Task: estimate the r2SCAN on r2SCAN+rVV10 geometries result for a free-standing (101) film of 6 cation layers cut from rutile (P42/mnm) TiO2 (2×1 cell, with 1 × (O replaced by 2 Cl) on each face per 50 Å² cell) (remark: not checked against measurements).
Answer: γ_surf (mean of both faces, relative to the crystal and free HCl and H2O at 0 K) 0.78 J/m2, oxygen-to-chlorine substitution energy of the bare film per O replaced by 2 Cl (reactant HCl, byproduct H2O, negative if favorable) -1.440 eV and absolute vacuum-level difference between the two surfaces 0.01 eV

Q: What does RPBE//rev-vdW-DF2 give for the dissociation of adsorbed AlF3 into adsorbed AlF2 and F on Rh(100)?
A: The activation energy from the adsorbed reactant is 0.95 eV and the ETS relative to the gas-phase reactant is 0.27 eV.

Task: estimate the DFT (r2SCAN) result for the N_O-N_O associate in monoclinic hafnium(IV) oxide (P2_1/c) (on the O site with 4 Hf neighbours at a mean 2.20 Å and the O site with 4 Hf neighbours at a mean 2.20 Å, net spin 1 μB at charge -1 and 0 μB at charge -2, in a metastable form at charge -2) (remark: one charge is never the lowest (negative U); the pair isn't bound at some charges; the host also self-traps holes; such barriers missed their lab check, and real ones can be far lower).
Answer: non-radiative hole-capture barrier by Marcus theory, starting from charge state -2 0.04 eV

Task: estimate the HSE06 ΔSCF on r2SCAN+rVV10 geometries result for a Si atom (in C3H9Si; bonded to 3 C, and to O of the surface) of reacted SiMe3(OMe) (split into C3H9Si (on O) and CH3O (on Zr)) on clean (-111)-oriented monoclinic ZrO2 surface (coverage 0.75 per nm²) (remark: its lab check passed, but had no case like this; other products may be lower).
Answer: binding energy Eb of the silicon 2p3/2 level with respect to the vacuum level of the surface without adsorbates (calibrated to one measured line) 106.07 eV